- MgAu2F8 (space group P21/c), electrons: HSE06+SOC maximum power factor per unit relaxation time (PF/τ) at 300 K 22 ×10¹⁰ W/(m K² s), maximum power factor per unit relaxation time (PF/τ) at 600 K 34 ×10¹⁰ W/(m K² s), maximum power factor per unit relaxation time (PF/τ) at 900 K 38 ×10¹⁰ W/(m K² s)
- LaAs2P3 (space group P21/m), electrons: r2SCAN+SOC (remark: The undoped crystal's own electrons and holes change the coefficient by 10 μV/K or more up to 10²⁰ per cm³ at 300 K, up to 10²⁰ at 600 K and up to 10²⁰ at 900 K, and the second set's often at heavier doping and lower temperature too. Those values, of which some even have their sign reversed, hang on the overlap, and on giving electrons and holes the same relaxation time. r2SCAN can close a real gap. HSE06 gives these bands a gap of 0.09 eV) maximum power factor per unit relaxation time (PF/τ) at 300 K 5.8 ×10¹⁰ W/(m K² s), maximum power factor per unit relaxation time (PF/τ) at 600 K 16 ×10¹⁰ W/(m K² s), maximum power factor per unit relaxation time (PF/τ) at 900 K 27 ×10¹⁰ W/(m K² s)
- Ag2HgGeTe2S2 (space group C2), holes: HSE06+SOC (S²σ/τ)_max at T = 300 K subject to abs(S) ≥ 100 μV/K 9.2 ×10¹⁰ W/(m K² s)
- SrWO4 (space group P4/nbm), holes: r2SCAN+SOC maximum power factor per unit relaxation time (PF/τ) at 300 K 31 ×10¹⁰ W/(m K² s), maximum power factor per unit relaxation time (PF/τ) at 600 K 43 ×10¹⁰ W/(m K² s), maximum power factor per unit relaxation time (PF/τ) at 900 K 45 ×10¹⁰ W/(m K² s)